Computed values

| Crystal | Case | Theory | Remark | Vertical charge transition level (-1 → 0, at the charge--1 geometry) above the valence band edge of orthorhombic HfO2 [eV] | Ionic relaxation energy in charge state 0 after a vertical transition from charge state -1 [eV] | Mass-weighted displacement ΔQ between charge states 0 and -1 [amu^½ Å] |
|---|---|---|---|---|---|---|
| O interstitial near the o-HfO2(100)/a-SiO2 interface | 5.6 Å into the orthorhombic HfO2 from interface 2, bonded to 3 Hf + 1 O at charge 0, bonded to 3 Hf at charge -2 | HSE | one site in one model; a metastable level; this method missed its lab check; includes rebonding | 0.21 | 2.69 | 4.5 |